reaction Ti(CH3NCH2)* → Ti* + CH3NCH2* on Si-terminated C54-TiSi2(111) / optB88-vdW//rev-vdW-DF2 (remark: the same calculation in rev-vdW-DF2 missed its lab check; the saddle has no imaginary mode on a rigid slab; an earlier saddle may be higher) / transition-state energy relative to the adsorbed reactant: 0.86 eV
splitting of surface-bound SiHI2 into surface-bound SiI2 and one hydrogen adatom on the nickel/silicon-terminated (010) face of NiSi (b the shortest axis, c the longest) / RPBE//rev-vdW-DF2 (remark: a bond is so stretched that an adsorbate may be little more than its pieces; the barrier may be far too high, as the path may not begin at the reactant's lowest pose) / transition-state energy relative to the adsorbed reactant: 0.19 eV
reaction Ru(CH2C(CH)CH2)(cymene)* → Ru(cymene)* + CH2C(CH)CH2* on Ru(0001), cymene: p-cymene / r²SCAN+rVV10//rev-vdW-DF2 (remark: the same calculation in rev-vdW-DF2 missed its lab check) / transition-state energy relative to the adsorbed reactant: 0.38 eV
dissociation step *MoO2(C2H4)I → *MoO2I + *C2H4 on the (110) facet of Mo / rev-vdW-DF2 (remark: this method missed its lab check) / transition-state energy relative to the adsorbed reactant: 0.66 eV
reaction Mo(N(CH3)2)2(NH)* → Mo(N(CH3)2)(NH)* + N(CH3)2* on Mo/N-terminated β-Mo2N(001) / RPBE//rev-vdW-DF2 (remark: only an estimate, as no saddle converged) / transition-state energy relative to the adsorbed reactant: 0.62 eV
reaction Ti(CH3CH(CH3)O)3N* → Ti(CH3CH(CH3)O)2N* + CH3CH(CH3)O* on N/Ti-terminated TiN(100) / r²SCAN+rVV10//rev-vdW-DF2 (remark: the same calculation in rev-vdW-DF2 missed its lab check) / transition-state energy relative to the adsorbed reactant: 1.18 eV
splitting of adsorbed SiBrCl3 into adsorbed SiBrCl2 and one chlorine adatom on the silicon-terminated (210) face of TiSi (axis lengths b < c < a) / r²SCAN+rVV10//rev-vdW-DF2 (remark: the same calculation in rev-vdW-DF2 missed its lab check) / transition-state energy relative to the adsorbed reactant: 0.46 eV / transition-state energy relative to the gas-phase reactant: -0.22 eV
the reaction SiHCH2CHCH2* → SiCH2CHCH2* + H* on Si-terminated NiSi2(111) / r²SCAN+rVV10//rev-vdW-DF2 (remark: the same calculation in rev-vdW-DF2 missed its lab check) / transition-state energy relative to the adsorbed reactant: 0.88 eV
H atom transfer from adsorbed C2H2 to the Si-terminated (112) surface of tetragonal MoSi2, leaving CHC* / rev-vdW-DF2 (remark: this method missed its lab check) / transition-state energy relative to the adsorbed reactant: 0.97 eV / transition-state energy relative to the gas-phase reactant: -1.35 eV
reaction Rh(cod)* → Rh(cyclo[CH2CH2CHCHCH2CHCHCH])* + H* on Rh(211), cod: 1,5-cyclooctadiene / optB88-vdW//rev-vdW-DF2 (remark: the same calculation in rev-vdW-DF2 missed its lab check) / transition-state energy relative to the adsorbed reactant: 0.66 eV
CH2CHC(O)CHCCC* → CH2CC(O)CHCCC* + H* on Ir(211) / rev-vdW-DF2 (remark: this method missed its lab check; the barrier may be far too high, as the path may not begin at the reactant's lowest pose) / transition-state energy relative to the adsorbed reactant: 0.78 eV
reaction cyclo[CH(Si)CHCHCHCH]* → (Cp)* + Si* on Ru/Si-terminated CsCl-type RuSi(110) / rev-vdW-DF2 (remark: this method missed its lab check) / transition-state energy relative to the adsorbed reactant: 0.51 eV
reaction Al(CH3CH(CH2)CH3)2(N(CH3)2)* → Al(CH3CH(CH2)CH3)2* + N(CH3)2* on Al-terminated Al3Ta(110) / optB88-vdW//rev-vdW-DF2 (remark: the same calculation in rev-vdW-DF2 missed its lab check) / transition-state energy relative to the adsorbed reactant: 0.75 eV / transition-state energy relative to the gas-phase reactant: -1.38 eV
reaction Si(CH3)3(N(C(CH3)(NCH(CH3)2))(CH(CH3)2))* → iPr-amd* + Si(CH3)3* on Cu(111), iPr-amd: N,N'-diisopropylacetamidinate / optB88-vdW//rev-vdW-DF2 (remark: the same calculation in rev-vdW-DF2 missed its lab check; the surface itself rearranges) / transition-state energy relative to the adsorbed reactant: 1.59 eV / transition-state energy relative to the gas-phase reactant: 0.49 eV
dissociation of AlH(N(CH3)3)* into Al(N(CH3)3)* and H* on Al/Co-terminated CoAl(110) / optB88-vdW//rev-vdW-DF2 (remark: the same calculation in rev-vdW-DF2 missed its lab check) / transition-state energy relative to the adsorbed reactant: 0.04 eV
splitting of adsorbed CH3Cl into adsorbed CH3 and one chlorine adatom on the silicon-terminated (210) face of HfSi (axis lengths b < c < a) / RPBE//rev-vdW-DF2 / transition-state energy relative to the adsorbed reactant: 0.83 eV / transition-state energy relative to the gas-phase reactant: 0.59 eV
decomposition of chemisorbed or physisorbed SiHCl2 to surface-bound SiHCl and Cl on Co/Si-terminated CoSi(100) / r²SCAN+rVV10//rev-vdW-DF2 (remark: the same calculation in rev-vdW-DF2 missed its lab check; the slab's lower magnetic state isn't used) / transition-state energy relative to the adsorbed reactant: 0.19 eV
N(CH3)3 loss from AlH2(N(CH3)3)* to give AlH2* + N(CH3)3* on Al3Ti(110) (Al-terminated) / RPBE//rev-vdW-DF2 / transition-state energy relative to the adsorbed reactant: 0.49 eV
reaction iPr-amd* → CH3CH(CH2)NC(CH3)NCH(CH3)CH3* + H* on Al/Ni-terminated NiAl(110), iPr-amd: N,N'-diisopropylacetamidinate / RPBE//rev-vdW-DF2 / transition-state energy relative to the adsorbed reactant: 1.38 eV
reaction cyclo[C(CH2CH3)CH2CH2CHCH]* → EtCpH* + H* on Ni-terminated δ-Ni2Si(100) (axes b < a < c), EtCpH: 1-ethylcyclopentadiene / RPBE//rev-vdW-DF2 / transition-state energy relative to the adsorbed reactant: 0.30 eV